First-principles data

MACE-MPA-0 (machine-learned potential) run on Cr2Ru (P-3m1, no. 164) finished: bulk modulus B = 201 GPa
DFT (r2SCAN) run on ScPtAu7 (Imm2, no. 44) finished: bulk modulus B = 153 GPa
MACE-MPA-0 (machine-learned potential) run on Pb3Sn3S4Se2 (P3m1) finished: bulk modulus B = 48 GPa
DFT-PBEsol run on cubic BaTiO3 finished: bulk modulus B = 180 GPa; vs expt.: bulk modulus 200 GPa (cubic perovskite)